DFT results

| compound | symmetry | case | theory | E_strained − E_unstrained [meV/atom] | average in-plane stress (tensile positive) [GPa] |
|---|---|---|---|---|---|
| AuPd | #166 | +1.5% isotropic strain within the (10-10) plane | EAM (force field) | 3.696 | 2.442 |